DFT results

diffusion of the pair of substitutional Al and a vacancy on Si sites along the (131) twin boundary in C54 TiSi2 (with a the shortest axis and c the longest) was studied in RPBE (remark: not checked against measurements), where its segregation energy from the same defect in bulk TiSi2 (negative if bound) equals -1.35 eV.